When interstitial H near the interface of SiO2 on relaxed Si0.75Ge0.25(001) (in Si0.75Ge0.25, 0.2 Å from interface 1, bonds to 2 Si in charge state +1, to 1 Si in charge state -1) is calculated with r2SCAN meta-GGA (remark: one site in one model; its depth differs with its charge; the same calculation in HSE06 missed its lab check), the transition level above valence band of Si0.75Ge0.25 (+1/-1) is 0.49 eV.
We ran HISS on a Si vacancy with added 2 H near the interface of pseudomorphic Si0.75Ge0.25 on Si(001) (3.4 Å into the Si from interface 1) (remark: one site in one model; the same calculation in HSE06 missed its lab check) and found that its transition level above valence band of Si0.75Ge0.25 (+1/0) is 0.00 eV and its transition level above valence band of Si0.75Ge0.25 (0/-1) is 0.78 eV.
When V_Si near the interface of HfO2/SiO2 on Si0.75Ge0.25(001) strained to Si (interface 4 (SiO2 at the lower (001) face of Si0.75Ge0.25), 7.3 Å into Si0.75Ge0.25, bonded to 1 Ge + 3 Si) is calculated with r2SCAN meta-GGA (remark: one site in one model; a nearby site is lower; a lower state of another sort isn't counted; includes a wider rearrangement of the stack; not converged with the cell's size; the same calculation in HSE06 missed its lab check), the transition level above valence band of Si0.75Ge0.25 (0/-1) is 0.13 eV and the transition level above valence band of Si0.75Ge0.25 (-1/-2) is 0.32 eV.